| Formula | Space group | experiment | Functional | Remark | Result |
|---|---|---|---|---|---|
| orthorhombic Ti2WB4 | No. 44 | - | DFT-r2SCAN | - | ΔE_f -0.93 eV/atom |
| trigonal CsCu3S2 | No. 164 | - | r2SCAN+rVV10, averaged at 300 K | - | average hole effective mass 0.92 m₀ |
| double perovskite Sr2ZnMoO6 | No. 87 | - | DFT-r2SCAN | - | magnetic moment 0.00 Bohr magnetons per atom |
| geikielite (magnesium metatitanate) | - | refractive index 2.19 (geikielite (hexagonal), mean index) | r2SCAN, of the electrons alone, at long wavelengths | - | RI 2.093; refractive index anisotropy (Δn) 0.271 |
| monoclinic MnScCrSe4 | No. 10 | - | DFT-r2SCAN | - | mean atomic volume 21.4 Å³/atom |
| orthorhombic PbS (lead sulphide) | No. 71 | PbS (Fm-3m): cohesive energy 137 kcal/mol; PbS (galena, Fm-3m): density 7.58 g/cm³ (specific gravity) | DFT-r2SCAN | - | ρ 6.98 g/cm³; signed distance to the hull of all other phases (positive above) 31 meV/atom; cohesive energy E_c 3.52 eV/atom |
| monoclinic LiY2AgO4 | No. 5 | - | DD-r2SCANH with spin-orbit coupling | - | computed E_g 2.88 eV |
| trigonal In3SbSe2 | No. 156 | - | r2SCAN+rVV10 | - | magnetic moment 0.00 Bohr magnetons per atom |
| NaBO2 | Cmc21 | NaBO2 (R-3c): formation enthalpy -977 kJ/mol, or -2.531 eV/atom (298 K) | r2SCAN+rVV10 | - | ΔE_f -2.41 eV/atom |
| monoclinic LiSbS2 | No. 9 | - | r2SCAN+rVV10 | - | magnetic moment 0.00 Bohr magnetons per atom |
| orthorhombic LuCuS2 | No. 62 | - | r2SCAN+D4 | - | magnetic moment 0.00 Bohr magnetons per atom |
| tetragonal Sn3O2F2 | No. 114 | - | r2SCAN with independent particles and HSE06's gap, where absorption reaches 1 per μm | by direct transitions alone, 0.27 eV above the indirect gap | absorption onset (α = 1 μm⁻¹) 3.91 eV |
| LiLu2Te3 | Immm | - | r2SCAN+rVV10 | - | magnetic moment 0.00 Bohr magnetons per atom |
| tetragonal RbAlS8 | No. 82 | - | r2SCAN+rVV10 | - | ρ 2.14 g/cm³; signed distance to the hull of all other phases (positive above) 152 meV/atom; cohesive energy E_c 3.38 eV/atom |
| triclinic VReO6 | No. 1 | - | DFT-r2SCAN | - | signed distance to the hull of all other phases (positive above) 21 meV/atom |
| tetragonal BaAuH | No. 129 | - | r2SCAN+rVV10 | - | ρ 7.84 g/cm³; signed distance to the hull of all other phases (positive above) 116 meV/atom; cohesive energy E_c 3.39 eV/atom |